Simulation summary

When cubic Cl₃FRb₄ in Pm3̄m is calculated with PBE+D3 (remark: doubtful: the cell and its end members may not have kept one structure), the energy of mixing from RbF and RbCl in the Fm-3m structure is 68.11 meV/atom.